| formula | space group | functional | m_e* [m0] |
|---|---|---|---|
| Cd2 S5 Te1 Zn4 | P3, No. 143 | r2SCAN | 0.17 |